Simulation summary

threefold-coordinated Ge with a dangling bond, bonded to two Ge and one Si, near the interface of SiO2 on strain-relaxed Si0.25Ge0.75(001), 0.5 Å into the Si0.25Ge0.75 from interface 2, total charge 0, reaction: Ge• + H2O → Ge-OH + H | LC-ωPBE (remark: one path at one site in one model; the released atom ends up bonded, not free; an end point may not be fully relaxed; more than one step, with one saddle converged; not checked against measurements) | ETS relative to neutral DB + H2O(g) 1.96 eV